Computed values

[PET-OMAD-S (machine-learned potential)] PdNiIn2 [No. 225]: longitudinal sound velocity vl (polycrystalline) = 4.106 km s⁻¹, polycrystalline transverse sound velocity = 1.797 km s⁻¹, Debye temperature from elastic constants = 239.0 K
[PBEsol] HfZr7Si4 [Amm2]: longitudinal sound velocity vl (polycrystalline) = 6.172 km s⁻¹, polycrystalline transverse sound velocity = 3.700 km s⁻¹, Debye temperature from elastic constants = 458.6 K
[PET-MAD-S 1.6 (machine-learned potential)] MgYAuGa [No. 216]: longitudinal sound velocity vl (polycrystalline) = 3.434 km s⁻¹, polycrystalline transverse sound velocity = 1.420 km s⁻¹, Debye temperature from elastic constants = 174.8 K
[PBEsol] Mg2Sc6N [No. 225]: longitudinal sound velocity vl (polycrystalline) = 6.367 km s⁻¹, polycrystalline transverse sound velocity = 3.743 km s⁻¹, Debye temperature from elastic constants = 450.7 K